Simulation summary

Q: What does r2SCAN+rVV10 give for the reaction O-Mn(EtCp)* + NH3 → O-Mn(NH2)* + EtCpH (co-reactant's ligand exchange; following O-H* + Mn(EtCp)2 → O-Mn(EtCp)* + EtCpH; the grafted Mn is bonded to one O and one OH of the surface) on hydroxylated α-cristobalite SiO2(101) with 4.9 single silanols per nm² (1.63 nm² cell)?
A: The Bader charge of reacting Mn (TS) is 1.46 e, the Bader charge of reacting N (TS) is -1.26 e and the Bader charge of reacting H (TS) is 0.32 e.